Simulation summary

Within r2SCAN meta-GGA, C interstitial in a TiN(001)/amorphous HfO2/TiN(001) stack (in the electrode's outer plane at interface 1, 8.6×10¹³ per cm²) (remark: one site in one model) is found to have a length of the C atom's shortest bond, to N of 1.340 Å and a Bader charge of the C atom of -0.71 e.